DFT results

When a Ga atom (bonded to 4 O at 1.84 to 1.86 Å) in reduced-density amorphous InGaZnO4 (ρ = 5.53 g cm⁻³) (melt-quench model no. 4, without defects) is calculated with r2SCAN meta-GGA (remark: such values missed their lab check; a learned potential made the glass), the ⁷¹Ga quadrupolar coupling constant C_Q is 7.8 MHz and the asymmetry parameter η of the electric field gradient tensor is 0.67.